First-principles data

At the LDA level, Cs2PoBrCl5 (space group I4mm) (remark: doubtful: it includes the strain energy of another functional's geometry) shows a Cs<sub>2</sub>PoBr<sub>6</sub>–Cs<sub>2</sub>PoCl<sub>6</sub> mixing energy (Fm-3m endmembers as reference) of 3.639 meV atom⁻¹.